[GGA-PBEsol] Ca3Cu4Si2 (C2/m), (010) surface, 8.0 Å film: electronic DOS in a window of about ±0.2 eV centered on the Fermi energy = 0.486 states/eV per atom
[optPBE-vdW] Zn5SSe2Te2 (I-4m2), (100) surface, 8.2 Å film: calculated band gap = 1.42 eV
[HSE] Ga3Al2N2Sb3 (Cm), (010) surface, 7.7 Å film: calculated Eg^dir = 1.684 eV
[HSE] YAu₂In, thin film exposing the (110) face, about 7 Å thick, with Hg for the outermost Au: work function = 4.25 eV
[HISS] Be₂Zn₃SSe₄ (I-4m2), (100) surface plane, 3.8 Å film: calculated Eg^dir = 3.937 eV
[HISS] Mg₂ZnN₂ (C2/m), (100) surface plane, 9.3 Å film: calculated band gap = 2.43 eV
[GAM] TaNb₃V₂C₃ (P3m1), neutral niobium-on-tantalum antisite defect (Nb_Ta), 36-atom cell, from the pure elements (remark: doubtful: it includes the strain energy of another functional's geometry): formation enthalpy = 0.17 eV
[rVV10] AsP (C2/m): heat of formation = 0.05 eV per atom
[r²SCAN] Sr₂Ir₃AgSn₄ (P-4m2), copper atom occupying a silver lattice site (Cu_Ag), 1 in 4: unit cell dimension a = 4.606 angstrom, lattice parameter c = 10.75 angstrom, average distance from the dopant site to its 4 nearest neighbors = 2.581 angstrom, relative change in volume per atom = -0.674 %
[HSE] LaSb (P4/mmm), (110) surface plane, 8.8 Å film (remark: doubtful): electronic DOS in a window of about ±0.2 eV centered on the Fermi energy = 0.334 states/eV per atom
[MACE-MPA-0+D3(BJ) (machine-learned potential)] ZnSe (R3m), (11-20) surface plane, 10.0 Å film: surface energy per unit area = 0.54 J m⁻² [measured: ZnSe (F-43m): surface energy = 0.6 J/m² ((110) face, fracture energy, fracture experiments)]
[HISS] WCrB (Immm), (100) surface plane, 9.1 Å film (remark: doubtful: it includes the strain energy of another functional's geometry): surface energy per unit area = 4.50 J m⁻²
[r²SCAN] SnGe11 (Cm), In substituting for Sn, 1 in 4: substitutional energy = 0.32 eV
[TM] MgScCu2 (Fm-3m), (110) surface, 8.9 Å film (remark: doubtful: it includes the strain energy of another functional's geometry): surface energy per unit area = 1.51 J m⁻²
[TM] TaRh (P2/m), (001) surface plane, 18.1 Å film (remark: doubtful: it includes the strain energy of another functional's geometry): surface energy per unit area = 2.75 J m⁻²
[HSE] W₄Cr₅ (I4/mmm), neutral oxygen in an interstitial position (Oᵢ), 27-atom cell: electronic DOS in a window of about ±0.4 eV centered on the Fermi energy = 0.443 states/eV per atom
[GGA-PBEsol] InGaSb2 (R3m), Pb substituting for In (site 2 of 2), 1 in 8: substitutional energy = 0.93 eV
[G0W0+BSE] YCuW2O8 (P-1): lowest direct exciton binding energy = 0.599 eV
[GGA-PBEsol] ordered Ta₀.₅Nb₀.₅N (P321), neutral tantalum-on-niobium antisite defect (Ta_Nb) (6-fold site), 36-atom cell, from the pure elements: formation enthalpy = -0.05 eV
[GGA-PBEsol] CaF2 (P-62m), neutral Ca vacancy (site 2 of 2), 27-atom cell, F-rich (remark: doubtful: the cells may differ in a second way, such as a distortion that only some of them made, so their differences needn't come from the stated change): formation enthalpy = 0.92 eV
[HSE] CaAl2Si2-type BaMg₂As₂, (11-20) surface plane, 6.7 Å film: nearest-neighbor distance averaged over all atoms = 2.760 angstrom, film thickness t from the outermost nuclear positions = 4.620 angstrom, min. internuclear distance = 2.603 angstrom
[GGA-PBEsol] titanite-type CaGe₂O₅ (C2/c), potassium atom occupying a calcium lattice site (K_Ca), 1 in 4: calculated energy of the lowest unoccupied state relative to the highest occupied state = 0.000 eV
[GGA-PBEsol] FeNiZn₂ (P4/mmm): electronic DOS in a window of about ±0.2 eV centered on the Fermi energy = 0.535 states/eV per atom, mean carrier speed at the Fermi energy = 4.218 10⁵ m/s, spin polarisation near the Fermi level = -39.00 %, Voigt–Reuss–Hill shear modulus = 70.42 GPa, Hill Young's modulus EH = 184.6 GPa, C11 = 280.1 GPa
[HSE] KInS (Cmcm), (001) surface, 6.0 Å film: electron affinity (EA) = 2.08 eV